Calculated properties

| Formula | Space group | Theory | Cell volume per atom [Å3/atom] |
|---|---|---|---|
| Cd2HgZn3Se6 | P3m1 | vdW-DF-C09 | 25 |
| orthorhombic InAlPAs | Pmm2 | PET-OMAD-S (machine-learned potential) | 24 |